Simulation summary

Mg7V5O12 (Cm) by r2SCAN+U -> formation energy -2.66 eV/atom
Au5Ge3F (P1) by r²SCAN -> formation energy -0.32 eV/atom
Bi2SbSe5 (C2/m) by r2SCAN+rVV10 -> formation energy -0.32 eV/atom
InMoO3 (P-1) by r2SCAN+U -> formation energy -1.84 eV/atom